{"compound": "gaseous SiMe2(OEt)2", "system": "name: diethoxydimethylsilane", "method": "G0W0@ωB97X-D3(BJ)//ωB97X-D3(BJ)", "vertical ionization energy from occupied level 7 (counted from the HOMO, degenerate levels as one) [eV]": 13.4, "vertical ionization energy from occupied level 8 (counted from the HOMO, degenerate levels as one) [eV]": 13.8, "vertical ionization energy from occupied level 9 (counted from the HOMO, degenerate levels as one) [eV]": 14.2, "vertical ionization energy from occupied level 10 (counted from the HOMO, degenerate levels as one) [eV]": 14.5, "vertical ionization energy from occupied level 11 (counted from the HOMO, degenerate levels as one) [eV]": 14.8, "vertical ionization energy from occupied level 12 (counted from the HOMO, degenerate levels as one) [eV]": 15.9}
{"compound": "gaseous GeO(OH)2", "system": "name: dihydroxooxogermanium", "method": "G0W0@ωB97X-D3(BJ)//ωB97X-D3(BJ)", "vertical ionization energy from occupied level 7 (counted from the HOMO, degenerate levels as one) [eV]": 17.5}
{"compound": "gaseous WCl5(NiPr2)", "system": "name: pentachloro(diisopropylamido)tungsten", "method": "G0W0@ωB97X-D3(BJ)//ωB97X-D3(BJ)", "remark": "not checked against measurements", "vertical ionization energy from occupied level 7 (counted from the HOMO, degenerate levels as one) [eV]": 12.6, "vertical ionization energy from occupied level 8 (counted from the HOMO, degenerate levels as one) [eV]": 12.6, "vertical ionization energy from occupied level 9 (counted from the HOMO, degenerate levels as one) [eV]": 12.9, "vertical ionization energy from occupied level 10 (counted from the HOMO, degenerate levels as one) [eV]": 13.3, "vertical ionization energy from occupied level 11 (counted from the HOMO, degenerate levels as one) [eV]": 13.3, "vertical ionization energy from occupied level 12 (counted from the HOMO, degenerate levels as one) [eV]": 13.8}
{"compound": "gaseous PtCl3", "system": "name: platinum trichloride", "method": "G0W0@ωB97X-D3(BJ)//ωB97X-D3(BJ)", "remark": "not checked against measurements", "vertical ionization energy from occupied level 7 (counted from the HOMO, degenerate levels as one) [eV]": 11.8, "vertical ionization energy from occupied level 8 (counted from the HOMO, degenerate levels as one) [eV]": 11.8, "vertical ionization energy from occupied level 9 (counted from the HOMO, degenerate levels as one) [eV]": 12.5, "vertical ionization energy from occupied level 10 (counted from the HOMO, degenerate levels as one) [eV]": 12.8, "vertical ionization energy from occupied level 11 (counted from the HOMO, degenerate levels as one) [eV]": 13.2, "vertical ionization energy from occupied level 12 (counted from the HOMO, degenerate levels as one) [eV]": 13.2}